Computed values

SrCaMgCl6 (P-31c)
functional: r²SCAN+rVV10
electron DOS effective mass: 0.43 mₑ
electron effective density of states (Nc) at 300 K: 7e+18 cm^-3
gap to the next-higher conduction band: 0.50 eV
hole effective mass: 3.7 mₑ
hole DOS effective mass: 8.1 mₑ
effective DOS Nv (T = 300 K): 5.8e+20 cm^-3

ordered Mg0.25Hg0.25Cd0.5Se (I-42m)
functional: r²SCAN+rVV10
energy offset between the first and second valence bands: 0.00 eV

KV2O4(IO3)3 (Ima2)
functional: r2SCAN meta-GGA
distance between the nearest vanadium and oxygen atoms: 1.61 Å
distance between the nearest iodine and oxygen atoms: 1.79 Å
distance between the nearest potassium and oxygen atoms: 2.75 Å

TlMnSeF2 (P4/mmm)
functional: r2SCAN meta-GGA
g(EF): 0.22 per eV per atom

Ca3AlSb3 (Pnma)
functional: r²SCAN+rVV10 shifted to the HSE06 gap
calculated excess of the optical onset over the energy gap: 0.74 eV
direct absorption edge (α = 10 μm⁻¹): 2.13 eV
direct-transition absorption coefficient α(589 nm): 8.3 per μm
ideal solar conversion efficiency of a 0.5 micron thick PV cell without phonon-assisted absorption: 14.8 %

Ba2Au4AlGe3 (P-4m2)
functional: r2SCAN meta-GGA
magnitude of the Al quadrupole coupling constant: 5.71 MHz
highest zero-field quadrupole resonance frequency of the Al nuclei: 1.71 MHz

Pd4Pt3Sn (C2/m)
functional: r2SCAN meta-GGA
C46: 1.8 GPa

LaRh6GeAs3 (P-6m2)
functional: r2SCAN meta-GGA
As-4p N(EF) per eV per As atom: 0.28

YPt3Si (I4mm)
functional: r2SCAN meta-GGA
reflectivity (450 nm): 55 %
reflectivity (550 nm): 52 %
reflectivity (633 nm): 55 %
reflectivity (650 nm): 56 %

La2Ni3AgGe4 (P-4m2)
functional: r2SCAN meta-GGA
number of electrons in occupied 5d states per La atom: 2.3
occupied La 5d band centre relative to EF: -2.71 eV
number of electrons in occupied 4f states per La atom: 0.2
occupied La 4f band centre relative to EF: -1.83 eV
number of electrons in occupied 3d states per Ni atom: 8.9
occupied Ni 3d band centre relative to EF: -1.90 eV

Th3Pt4 (R-3)
functional: r2SCAN meta-GGA
remark: metallic, and in good metals electrons carry most of the heat
bulk-to-shear modulus ratio: 4.82
longitudinal sound velocity vL: 3.36 km/s
shear wave velocity: 1.35 km/s
average acoustic velocity: 1.53 km/s
Debye temperature θD: 161 K
κL,min: 0.42 W/(m·K)

In2Te3 (P-3m1)
functional: r²SCAN+rVV10
g(EF): 0.37 per eV per atom

Cs4GeSiS6 (Cm)
functional: r²SCAN+rVV10
bulk-to-shear modulus ratio: 2.35
longitudinal sound velocity vL: 2.92 km/s
shear wave velocity: 1.52 km/s
average acoustic velocity: 1.70 km/s
Debye temperature θD: 158 K
κL,min: 0.32 W/(m·K)

CaIrPtGe2 (P4/nmm)
functional: r2SCAN meta-GGA
absorption cross section per particle volume (C_abs/V) for a small sphere immersed in water, 400 to 700 nm: 22 μm²/μm³
absorption cross section per particle volume (C_abs/V) for a small sphere immersed in water, 700 to 1350 nm: 5.4 μm²/μm³

PaP (Fm-3m)
functional: r2SCAN meta-GGA
intraband plasma frequency: 2.95 eV
root mean square (RMS) electron velocity on the Fermi surface: 2.96 ×10⁵ m/s
figure of merit ρ0λ: 19.3 ×10⁻¹⁶ Ω m²

In5Ga2Sn5 (C2/m), 119Sn Mössbauer spectrum
functional: r2SCAN meta-GGA
average Mössbauer isomer shift (IS) referenced to CaSnO3 or SnO2: 2.77 mm/s

Cu3NbTe3S (R3m)
functional: r²SCAN+rVV10
shear modulus: 26.5 GPa
Young's modulus E: 65.4 GPa
lateral contraction ratio ν: 0.23
ρ_calc: 5.95 g cm⁻³
bulk modulus under hydrostatic loading: 40.2 GPa
universal anisotropy factor AU: 0.12

Tl3Cd2VF9 (P-3m1)
functional: r²SCAN+U
distance between the nearest vanadium and fluorine atoms: 2.08 Å
distance between the nearest cadmium and fluorine atoms: 2.21 Å
distance between the nearest thallium and fluorine atoms: 3.05 Å

LaPt2In (P63/mmc)
functional: r2SCAN meta-GGA
principal EFG component Vzz at the La site: -8.13 ×10²¹ V/m²
asymmetry parameter η of the La EFG tensor: 0.00
magnitude of the La quadrupole coupling constant: 40.5 MHz
highest zero-field quadrupole resonance frequency of the La nuclei: 8.68 MHz
principal EFG component Vzz at the In site: 16.6 ×10²¹ V/m²
asymmetry parameter η of the In EFG tensor: 0.00

La3AsO3 (R-3)
functional: HSE06 hybrid DFT
calculated Eg: 1.22 eV

CsSbCl6 (C2/c), 121Sb Mössbauer spectrum
functional: r²SCAN+rVV10
Sb isomer shift relative to InSb: 4.72 mm/s
Sb Mössbauer quadrupole coupling constant e²qQ: 0.58 mm/s
principal EFG component Vzz at the Sb site: -1.32 ×10²¹ V/m²
asymmetry parameter η of the Sb EFG tensor: 0.70

TiNbPd2 (P4/mmm)
functional: r2SCAN meta-GGA
L* value: 81
a* coordinate in CIELAB color space: 4
b*: 8
C*ab: 9

Rb2CdThS4 (P2/m)
functional: r²SCAN+rVV10
principal EFG component Vzz at the Cd site: 5.66 ×10²¹ V/m²
asymmetry parameter η of the Cd EFG tensor: 0.54
principal EFG component Vzz at the Th site: 14.0 ×10²¹ V/m²
asymmetry parameter η of the Th EFG tensor: 0.16
magnitude of the Th quadrupole coupling constant: 1054 MHz
highest zero-field quadrupole resonance frequency of the Th nuclei: 315 MHz

Na4CeO4 (C2/m)
functional: r2SCAN meta-GGA
distance between the nearest cerium and oxygen atoms: 2.20 Å
distance between the nearest sodium and oxygen atoms: 2.30 Å